C11H15N3O3S in P-1 / r²SCAN+rVV10 / me* at 20° from [1−10]: 2.3 m₀ / me* at 28° from [110]: 4.4 m₀ / effective electron mass at 19° to the ab-plane normal: 11 m₀
KNaPb2Br6 in R3 / r²SCAN+rVV10 / me* in the ab plane: 1.0 m₀ / effective mass of electrons along the crystallographic c axis: 0.69 m₀
Cs2Pt3NpS6 in Fmmm / r²SCAN+rVV10 / effective mass of electrons along the crystallographic c axis: 6.2 m₀ / electron effective mass along [100]: 18 m₀
CaHClF2 in P21/m / r2SCAN meta-GGA / electron mass parallel to the b-axis: 0.90 m₀ / conduction-band effective mass at 7° from the a axis: 0.95 m₀ / effective electron mass at 7° to the ab-plane normal: 1.3 m₀
Na2SrMgBi2 in Pmc21 / r²SCAN+rVV10 / effective mass of electrons along the crystallographic c axis: 0.061 m₀ / electron effective mass along [100]: 0.074 m₀ / electron mass parallel to the b-axis: 0.079 m₀
β-Se2Br2 / r²SCAN+rVV10 / me* at 4° from [10−1]: 0.38 m₀ / me* at 26° from [101]: 4.3 m₀ / electron mass parallel to the b-axis: 6.5 m₀
AcRhTcO6 in P312 / r2SCAN meta-GGA / me* in the ab plane: 1.6 m₀ / effective mass of electrons along the crystallographic c axis: 11 m₀
Ca2MgCr2O8·2H2O in P-1 / r²SCAN+U / me* at 11° from [011]: 4.3 m₀ / me* at 4° from [110]: 9.3 m₀ / me* at 16° from [1−11]: 43 m₀
Ag2PbSnCl6 in R3 / r²SCAN+rVV10 / me* in the ab plane: 1.4 m₀ / effective mass of electrons along the crystallographic c axis: 2.1 m₀
Pr6CoBr10 in P-1 / r²SCAN+rVV10 / me* at 11° from [101]: 23 m₀ / me* at 14° from [11−1]: 27 m₀ / me* at 14° from [011]: 48 m₀
KLi6SbO6 in R-3m / r2SCAN meta-GGA / me* in the ab plane: 0.49 m₀ / effective mass of electrons along the crystallographic c axis: 0.62 m₀
Cu2C5NH4SBr in Pc / r2SCAN meta-GGA / conduction-band effective mass at 2° from the c axis: 2.0 m₀ / electron mass parallel to the b-axis: 2.1 m₀ / CB effective mass me* at 2° from the a* direction: 3.7 m₀
HoBe3As3 in R-3 / r2SCAN meta-GGA / me* in the ab plane: 0.34 m₀ / effective mass of electrons along the crystallographic c axis: 0.97 m₀
YbPdF6 in R-3 / r2SCAN meta-GGA / me* in the ab plane: 11 m₀ / effective mass of electrons along the crystallographic c axis: 8.6 m₀
UGeMoO6 in P42nm / r²SCAN+U / me* in the ab plane: 1.8 m₀ / effective mass of electrons along the crystallographic c axis: 5.7 m₀
CuBr-IV in P4/nmm / r²SCAN+rVV10 / me* in the ab plane: 0.26 m₀ / effective mass of electrons along the crystallographic c axis: 0.30 m₀; vs experiment: CuBr (F-43m): electron mass 0.28 m_e (from exciton shifts and reduced mass 0.23, exciton band shift ratio); CuBr (cubic (Td), F-43m): electron mass 0.25 m_e (single crystal)